Simulation summary

Q: What does DFT-PBEsol give for Y2Zn17 intermetallic (space group R-3m)?
A: The density of electronic states g(E) within roughly 0.4 eV on either side of the Fermi level is 0.239 states/eV per atom.